MgCdSeS (space group P1) by rev-vdW-DF2 (remark: doubtful: it includes the strain energy of another functional's geometry) → ΔE_mix vs. P1 MgCdS2 and P1 MgCdSe2 -4.934 meV atom⁻¹